DFT results

formula, space group, system, method, remark, result
L10 PtPd, No. 123, "(110) slab, 13.6 Å thick film", DFT (PBE), -, density of electronic states g(E) within roughly 0.2 eV on either side of the Fermi level 1.785 states/eV per atom
SrGaAl, -, "(11-20)-oriented slab, ~11 Å thick, outermost Al replaced by Sn", AM05, -, density of electronic states g(E) within roughly 0.2 eV on either side of the Fermi level 0.632 states/eV per atom
Ti2CSn MAX phase, -, -, DFT (r2SCAN), -, density of electronic states g(E) within roughly 0.2 eV on either side of the Fermi level 0.443 states/eV per atom
alpha-Cr, -, "(001) slab, 7.0 Å thick film", rev-vdW-DF2, doubtful, density of electronic states g(E) within roughly 0.2 eV on either side of the Fermi level 1.742 states/eV per atom
PdPtSn8, No. 21, "(100) slab, 9.6 Å thick film", DFT (r2SCAN), -, density of electronic states g(E) within roughly 0.2 eV on either side of the Fermi level 0.396 states/eV per atom
PdNi2, No. 164, -, DFT (PBE), -, density of electronic states g(E) within roughly 0.2 eV on either side of the Fermi level 1.538 states/eV per atom; Fermi velocity averaged over the Fermi surface 2.694 10⁵ m/s; degree of spin polarisation around EF -76.33 %; maximum spin magnetic moment on a single atom 0.749 Bohr magnetons
Ti2CuAl, Pmmm, -, rev-vdW-DF2, -, density of electronic states g(E) within roughly 0.2 eV on either side of the Fermi level 0.972 states/eV per atom; Fermi velocity averaged over the Fermi surface 3.136 10⁵ m/s
WMoN, No. 109, "(110) slab, 4.5 Å thick film", DFT (PBEsol), -, density of electronic states g(E) within roughly 0.2 eV on either side of the Fermi level 0.966 states/eV per atom
YCuAs2, No. 129, "(100) slab, 7.7 Å thick film", DFT (LDA), -, density of electronic states g(E) within roughly 0.2 eV on either side of the Fermi level 0.367 states/eV per atom
CuAl, No. 123, "(110) slab, 4.1 Å thick film", RPBE+D3, -, density of electronic states g(E) within roughly 0.2 eV on either side of the Fermi level 0.404 states/eV per atom
PbCrO4, No. 65, "(010) slab, 6.7 Å thick film", DFT (PBEsol), -, density of electronic states g(E) within roughly 0.2 eV on either side of the Fermi level 0.430 states/eV per atom; degree of spin polarisation around EF 81.91 %; maximum spin magnetic moment on a single atom 1.844 Bohr magnetons
body-centered cubic Mo, -, "(001) slab, 6.3 Å thick film", DFT (PBE), -, density of electronic states g(E) within roughly 0.2 eV on either side of the Fermi level 1.302 states/eV per atom
ordered Zr0.5Ti0.5Cu, No. 123, "(110) slab, 8.9 Å thick film", DFT (PBE), -, density of electronic states g(E) within roughly 0.2 eV on either side of the Fermi level 1.171 states/eV per atom; degree of spin polarisation around EF 3.85 %; maximum spin magnetic moment on a single atom 0.245 Bohr magnetons
TaMoCN, No. 187, -, DFT (PBEsol), -, density of electronic states g(E) within roughly 0.2 eV on either side of the Fermi level 0.462 states/eV per atom
EuS, No. 225, -, DFT (r2SCAN), -, density of electronic states g(E) within roughly 0.2 eV on either side of the Fermi level 1.308 states/eV per atom; Fermi velocity averaged over the Fermi surface 0.940 10⁵ m/s; degree of spin polarisation around EF 92.43 %; maximum spin magnetic moment on a single atom 6.501 Bohr magnetons
ZrRuSi2, Pmc21, "(010) surface, 7.1 Å film", DFT (r2SCAN), -, density of electronic states g(E) within roughly 0.2 eV on either side of the Fermi level 0.696 states/eV per atom
PdNiSi2, No. 11, "(010) slab, 6.8 Å thick film", DFT (PBEsol), doubtful, density of electronic states g(E) within roughly 0.2 eV on either side of the Fermi level 0.437 states/eV per atom
Lu2Pd2In, No. 127, "(100) slab, 3.8 Å thick film", optB86b-vdW, doubtful, density of electronic states g(E) within roughly 0.2 eV on either side of the Fermi level 0.819 states/eV per atom
TiTa2, P-3m1, -, DFT (PBE), -, density of electronic states g(E) within roughly 0.2 eV on either side of the Fermi level 1.597 states/eV per atom
Te, -, "(100) film, about 11 Å thick, with Se for the outermost Te", DFT (PBEsol), doubtful, density of electronic states g(E) within roughly 0.2 eV on either side of the Fermi level 0.459 states/eV per atom
Ni3P2Cl2, C2/m, "(010) surface, 7.9 Å film", DFT (PBE), -, density of electronic states g(E) within roughly 0.2 eV on either side of the Fermi level 0.394 states/eV per atom
Ti3MoN2, No. 44, "(100) slab, 8.3 Å thick film", DFT (LDA), -, density of electronic states g(E) within roughly 0.2 eV on either side of the Fermi level 0.772 states/eV per atom
LaIrSi3, No. 107, "(100) slab, 8.5 Å thick film", DFT (PBE), -, density of electronic states g(E) within roughly 0.2 eV on either side of the Fermi level 0.477 states/eV per atom
MnP-type NiSi, -, "(100) slab, 5.2 Å thick film", revPBE, -, density of electronic states g(E) within roughly 0.2 eV on either side of the Fermi level 0.732 states/eV per atom
HfNbC2, No. 123, "(110) slab, 6.8 Å thick film", DFT (LDA), -, density of electronic states g(E) within roughly 0.2 eV on either side of the Fermi level 0.272 states/eV per atom
HfZr2N3, No. 71, "(001) slab, 9.6 Å thick film", DFT (PBEsol), -, density of electronic states g(E) within roughly 0.2 eV on either side of the Fermi level 0.364 states/eV per atom
ordered NbW0.5Mo0.5, No. 65, -, WC, -, density of electronic states g(E) within roughly 0.2 eV on either side of the Fermi level 0.609 states/eV per atom; Fermi velocity averaged over the Fermi surface 6.998 10⁵ m/s
TaVF, No. 8, "(010) slab, 4.6 Å thick film", DFT (PBEsol), -, density of electronic states g(E) within roughly 0.2 eV on either side of the Fermi level 0.498 states/eV per atom
TiNiSi2, -, "(001)-oriented slab, approximately 10 Å thick, indexed in the unit cell of the ordered structure", DFT (PBE), -, density of electronic states g(E) within roughly 0.2 eV on either side of the Fermi level 0.658 states/eV per atom
hcp Au, -, "(0001) slab, 9.6 Å thick film", DFT (LDA), doubtful, density of electronic states g(E) within roughly 0.2 eV on either side of the Fermi level 0.299 states/eV per atom
TaW2N3, No. 187, "(11-20) slab, 7.3 Å thick film", r2SCAN+SOC, -, density of electronic states g(E) within roughly 0.2 eV on either side of the Fermi level 0.401 states/eV per atom
CrSi2-type TaGe2, -, -, DFT (PBE), -, density of electronic states g(E) within roughly 0.2 eV on either side of the Fermi level 0.360 states/eV per atom